| Compound | Space group | Case | Method | Remark | Result |
|---|---|---|---|---|---|
| molybdenite (MoS₂) | P6₃/mmc, no. 194 | W_Mo-N_S pair, 2H polytype, at the measured lattice, charge -1, atom: Mo with 1 N at 2.03 Å and 5 S at 2.41 to 2.42 Å, 2.0 Å from the defect | HSE06 ΔSCF on r2SCAN geometries | such values missed their lab check, which had only other elements | core-level Mo 3d binding-energy shift (relative to the perfect crystal) -0.39 eV |
| Mo(110)-electrode/monoclinic HfO₂(010)/Mo(110)-electrode structure | - | Mo atom (bonded to 1 O at 2.23 Å and 10 Mo at 2.65 to 3.26 Å; 3.1 Å from the defect's centre; in the electrode's outer plane) at H on O's site (1.8 Å into the monoclinic HfO2(010) from the electrode's outer plane) in a stack | r2SCAN ΔSCF | atoms' shifts narrowly missed their lab check; one small model of the interface; atoms move off their sites | core-level Mo 3d binding-energy shift (relative to the same atom without the defect) -0.22 eV |
| 2H-WS₂ | - | V_S-Mo_W pair, 2H polytype, at the measured lattice, charge 0, atom: Mo with 5 S at 2.37 to 2.40 Å and 2 W at 3.03 Å, part of the defect | r2SCAN ΔSCF | such values missed their lab check, which had only other elements | core-level Mo 3d binding-energy shift (relative to Mo on W's site at charge 0) -0.10 eV; initial-state part of the Mo 3d shift (relative to Mo on W's site at charge 0) -0.02 eV; final-state (screening) part of the Mo 3d shift (relative to Mo on W's site at charge 0) -0.08 eV |